DFT results

Formula & Space group & Theory & Average volume per atom [Å^3/atom] \\
\hline
Nb2Ge & P-62m & PET-OMAD-S (machine-learned potential) & 17 \\
YAlO$_{2}$S & P4mm, tetragonal & WC & 15 \\